Within r2SCAN+SOC, CdHg4ZnS6 (space group #8) is found to have an orientationally averaged effective hole mass (harmonic average) of 0.180 m0. The (101) surface of Ag2In2Sn (space group P4/mbm) (6.1 Å film) was studied in r2SCAN, where its surface energy σ equals 0.4 J m-2. Within LDA, the (11-20) surface plane of AgAl7 (space group #166) (5.7-Å-thick slab) is found to have a computed band-gap energy of 0.0 eV. Ba3In2Ge4 (space group #12) was studied in PBEsol, where its N(E) within ~0.2 eV of E_F equals 0.158 states/eV per atom, its Hill-averaged shear modulus G_H equals 26.31 GPa, its Hill Young's modulus E_H equals 65.84 GPa, its VRH Poisson's ratio equals 0.251, its longitudinal sound velocity v_l (polycrystalline) equals 3.596 km/s and its shear sound speed (polycrystalline) equals 2.073 km/s. Within LDA, V6IrAu (space group #200) (remark: doubtful: it includes the strain energy of another functional's geometry) is found to have a formation energy per atom of -0.3 eV/atom. A neutral Cl vacancy in MgAgCl3 (space group R-3) (40-atom cell) was studied in r2SCAN+D4, where its net spin magnetic moment per cell equals 1 Bohr magnetons and its max. atomic spin moment m_s equals 0.146 Bohr magnetons. Within HSE06, Si substituting for As in zircon-type ScAsO4 (space group I41/amd) (16.7% Si) is found to have a computed largest eigenvalue gap in the neighborhood of the Fermi level of 4.777 eV, a computed E_gap (HOMO-LUMO) of 0.973 eV, a net spin magnetic moment per cell of 1 Bohr magnetons and a max. atomic spin moment m_s of 0.215 Bohr magnetons. Within HSE06, Zn3STeSe (space group #9) is found to have a cell volume per atom of 24 Å³ per atom. Within r2SCAN-L, SnCd4SeTe4 (space group #69) is found to have a N(E) within ~0.4 eV of E_F of 0.240 states/eV per atom. Within r2SCAN+rVV10+SOC, an Au dopant on an Ag site (site 1 of 4) in Ag5Al7 (space group #6) (1 in every 10 substituted) is found to have a substitution energy of -0.6 eV. Within r2SCAN+rVV10, Si substituting for Ge in Co2AlGe (space group P4/mmm) (1 in 8) (remark: doubtful: it includes the strain energy of another functional's geometry) is found to have a substitution energy of -0.9 eV. Within HSE06, Al3P2Sb (space group P-4m2) is found to have a computed largest eigenvalue gap in the neighborhood of the Fermi level of 1.250 eV and a computed E_gap (HOMO-LUMO) of 1.250 eV. Within PBEsol, ScCuSe2 (space group #156) is found to have a computed lowest direct bandgap of 1.159 eV. A (010) surface slab of TaPd6Cu5 (film thickness ca. 12 Å, Miller indices {110} in the underlying tetragonal lattice, Au substitution at the outermost Cu positions) was studied in OFR2, where its N(E) within ~0.2 eV of E_F equals 0.351 states/eV per atom. The (11-20) surface of MgPbSe2 (space group R3m) (10.0 Å film) was studied in MACE-MPA-0 (machine-learned potential), where its surface energy σ equals 0.3 J m-2. La2RhGa (space group P21/m) was studied in PBEsol, where its computed band-gap energy equals 0.0 eV.